Simulation summary

r²SCAN predicts that a neutral Ga vacancy in Hf6CuGa2 (P-62m) (27-atom cell) has an average nearest-neighbor outward relaxation at the defect site of -0.080 angstrom and a greatest distance moved by any host atom of 0.217 angstrom.
HSE06 predicts that ordered Sn0.2Ge0.8 (C2/m, monoclinic) (remark: doubtful) has a density of states N(E) averaged over approximately EF ± 0.4 eV of 0.080 states/eV per atom.